Task: estimate the r2SCAN result for Zn2SnO4 (P4122) with In on 12.5% of the Zn sites (3.1×10²¹ cm⁻³) (periodic array of neutral dopants, site beside 4 O, at the undoped r2SCAN lattice, site symmetry 2) (remark: not checked against measurements; another form is close in energy, and other methods may prefer it).
Answer: mean radius R$_{1}$ of the first coordination shell of In 2.070 angstrom, shortest distance from In to an atom in its first coordination shell 2.056 angstrom, maximum nearest-neighbor (NN) distance d$_{max}$ of In 2.084 angstrom, shift of In away from its nominal lattice site 0.00 angstrom, ⟨d$_{NN}$⟩ of the replaced atom in the pure host 1.994 angstrom and direction-averaged linear strain of the lattice at zero stress 1.141 %

Task: estimate the B3LYP-D4/C-PCM result for the second transition state in the aqueous oxidation of the Si-C bond of Si(OH)F2-CH3 (a cluster model of a low-k organosilicate) by H2SO5 (3 further explicit waters, etchant at 1 mol/L, its parts already together, multistep oxidation; at this point: C-O forms, Si-C breaks, O-O breaks and 2 H transfers).
Answer: length of the Si–C bond to the leaving group 2.004 angstrom and imag. freq. (abs. value) 560 cm⁻¹

Task: estimate the DD-PBE0 on HSE06 geometries result for a complex of nitrogen on the oxygen site and zinc on the tin site in cassiterite (SnO$_{2}$) (charge 0, spin 1/2, about C1 symmetry, nucleus: Sn with 5 O at 2.03 to 2.08 Å and 1 N at 2.17 Å, 2.17 Å from the atom with the most spin) (remark: the isotropic part lacks core polarization).
Answer: isotropic ¹¹⁹Sn hyperfine coupling constant A$_{iso}$ 257 MHz and axial component b of the tin-119 hyperfine tensor (A∥ = A$_{iso}$ + 2b) 7.21 MHz

Q: What does HSE06 give for a complex of hafnium on the gallium site and lithium on the gallium site in beta-Ga$_{2}$O$_{3}$ [C2/m] (charge +1, spin 1, on the Ga site with 4 O at a mean 1.84 Å and the Ga site with 6 O at a mean 2.00 Å, about C1 symmetry, nucleus: O with 3 Ga at 1.86 to 2.00 Å, 4.95 Å from the atom with the most spin)?
A: The ¹⁷O Fermi contact term is -15.0 MHz, the ¹⁷O anisotropic hfi parameter (A∥ − a)/2 is -10.5 MHz, the nuclear quadrupole coupling constant of ¹⁷O is 3.87 MHz, the asymmetry of the EFG tensor is 0.11, the net spin within the atom's Voronoi cell is 0.118 electrons and the s-orbital spin population in the atom's PAW sphere is 0.004 electrons.

Q: What does RPBE//rev-vdW-DF2 give for the reaction Co(acac)2* → Co(acac)* + acac* on Si-terminated CoSi2(111) precovered with 2.7 N(CH3)2 per nm² (1.49 nm² cell, acac: acetylacetonate) (remark: the top lies below the separated reactants or products)?
A: The transition-state energy referenced to the vapour-phase reactant is 0.96 eV and the change in transition-state energy from the clean surface, with both energies relative to the gas is -0.08 eV.

Task: estimate the HSE06 result for Fe on La's site in hexagonal La2O3 [P-3m1] (charge +1, spin 3, about Cs symmetry, nucleus: O with 1 Fe at 1.92 Å and 3 La at 2.37 Å, 1.92 Å from the atom with the most spin).
Answer: ¹⁷O A-tensor eigenvalue of smallest magnitude -7.51 MHz, ¹⁷O principal hyperfine coupling constant (middle by magnitude) -7.65 MHz, principal component of A(¹⁷O) with the largest absolute value -14.9 MHz and A$_{iso}$^core(¹⁷O) 4.42 MHz

Q: What does optB88-vdW//rev-vdW-DF2 give for Al(C$_{2}$H$_{5}$)$_{3}$ adsorption on NiAl(110) terminated by both Al and Ni, bearing 3.0 preadsorbed ethylcyclopentadienyl ligands per nm² (1.64 nm² cell) (remark: the same calculation in rev-vdW-DF2 missed its lab check on clean surfaces; it may split as it lands)?
A: The E$_{ad}$ (negative = bound) is -1.43 eV.

Task: estimate the PBEsol result for diffusion of the pair of substitutional Ag and a vacancy on Al sites along the coincidence interface of Al3Sc(111) with O-terminated α-quartz SiO2(0001) (matched at 3:4 surface cells, rotated by 30°, SiO2 strained by 1.7% and 1.7%) (remark: the same calculation in r2SCAN missed its lab check; an idealized interface; a lower structure may exist).
Answer: defect segregation energy with respect to bulk Al$_{3}$Sc (negative = bound) -1.55 eV

Q: What does rev-vdW-DF2 give for the band of the symmetric Si-Cl stretch of Cl bonded to Si (mixed with the skeletal bend at Si bonded to two Cl, O and Si; Si-Si stretch of Si bonded to three Cl and Si; the lower in wavenumber of 2 such; one mode per cell) at the reacting site after the step O-H* + Si2Cl6 → O-Si(SiCl3)Cl2* + HCl (SiCl3 = trichlorosilyl) on amorphous SiO$_{2}$ slab bearing 4.1 OH per square nanometer of surface (1.5 nm² cell) (remark: one small patch, and a learned potential made the glass; the product may have lower forms)?
A: The mean bond distance of the stretching bonds is 2.054 angstrom.

Task: estimate the r2SCAN result for BP (F-43m) with a substitutional carbon concentration of 2.7×10²¹ cm⁻³ (6.25% of the phosphorus sublattice) (periodic array of neutral dopants, at the undoped r2SCAN lattice, no spin-orbit coupling) (remark: not checked against measurements).
Answer: depth of the Fermi level below the VBM (pristine host, same hole density, compensating jellium) 0.550 eV

Q: What does r2SCAN+rVV10 give for the band of the rock of CH3 bonded to Ga (mixed with the bend of SiH bonded to three Si; the 3rd highest in wavenumber of 3 such; one mode per cell) at the reacting site after the step Ga(CH3)3(g) → Ga(CH3)2* + CH3* (at two bonded surface atoms (bare Si and bare Si)) on Si(110) covered with hydrogen except at the reacting site (1.3 nm² cell) (remark: the product may have lower forms)?
A: The harmonic normal-mode frequency is 613 cm⁻¹ and the harmonic freq. (deuterated, H → D) is 458 cm⁻¹.

Q: What does RPBE on r2SCAN+rVV10 geometries give for a shorted FeCAP made of (001)-oriented Pca21 Hf$_{0.5}$Zr$_{0.5}$O$_{2}$ and (111)-oriented, nitrogen-terminated TiN electrodes (8 cation planes thick, ordered alloy, rock-salt TiN strained to fit the film, abrupt single-domain model, polarization counted from cubic fluorite, with 1/2 H added for each outermost cation at its top interface, at the bottom electrode) (remark: the same calculation in r2SCAN+rVV10 missed its lab check; an electrode reconstructed; includes any change in the interface's bonding)?
A: The n-type SBH difference between polarization states (away from minus toward the electrode) is -1.61 eV.

Q: What does PBEsol give for diffusion of the pair of substitutional W and a vacancy on Al sites along the Σ5 (210)[001] symmetric tilt grain boundary in L12 Al3Sc (remark: not checked against measurements)?
A: The ΔE$_{m}$ ([001]) is 1.41 eV, the ΔE$_{m}$ ([1$\bar{2}$0]) is 1.96 eV, the lowest-direction migration energy relative to bulk is -0.82 eV and the migration barrier in the easiest direction minus the bulk's, plus the segregation energy is -2.14 eV.

Task: estimate the r2SCAN ΔSCF on r2SCAN+rVV10 geometries result for a B atom (in B2H5; bonded to 3 H and B, and to 3 Mo of the surface) of the adsorbed product of the step B2H6 → H* + B2H5* (B2H6 dissociates at its B-H bond) on pristine Mo(110) (coverage 0.89 per nm²) (remark: its lab check passed, but had no case like this; the product may have lower forms).
Answer: B 1s core-level binding energy relative to E$_{F}$ (calibrated against one experimental peak) 189.47 eV

Task: estimate the r2SCAN+rVV10//rev-vdW-DF2 result for an adlayer of NiCp on Al-terminated Ni2Al3(10-11) (1.93 nm² cell) (remark: not checked against measurements).
Answer: average formation energy per adsorbate at a coverage of 3.6 nm⁻², relative to bulk Ni and gas-phase CH$_{4}$ and H$_{2}$ 4.71 eV and average formation energy per adsorbate at a coverage of 4.7 nm⁻², relative to bulk Ni and gas-phase CH$_{4}$ and H$_{2}$ 5.36 eV

Task: estimate the r2SCAN on HSE06 geometries result for Ga on Hf's site next to La on Zr's site in HfZrO4 [Pc] (polar orthorhombic phase, Hf and Zr in alternate (001) planes, charge -1, spin 1/2, about C1 symmetry, nucleus: O with 1 Hf at 2.12 Å, 1 O at 2.13 Å and 2 Zr at 2.15 to 2.19 Å, with the most spin) (remark: this charge is never the stable one).
Answer: nuclear quadrupole coupling constant of ¹⁷O -6.85 MHz and net spin within the atom's Voronoi cell 0.478 electrons